Computed values

Crystal; Case; Theory; Remark; Lower bound on the uptake rate on Ru(0001) relative to that on HfO2 at 150 °C, as log10; Upper limit of log10 of the uptake rate on Ru(0001) over that on HfO2 at 150 °C
bare Ru(0001) surface relative to amorphous HfO2 with 6.7 OH nm⁻²; "initial uptake of tetrakis(dimethylamido)hafnium after the inhibitor 1,2,4-triazole (100 Pa; a full layer wherever it stays), at 10 Pa precursor"; transition-state theory on r2SCAN+rVV10 (no better than guessing on published processes); "this method missed its lab check on sticking probabilities; first steps on ideal surfaces, not a film's selectivity; one patch of a glass that a learned potential made; the limits are for a further step that takes 1 s or no time; this approach missed its lab check on selectivity; uptake on Ru(0001) may be too high"; -2.0; 0.2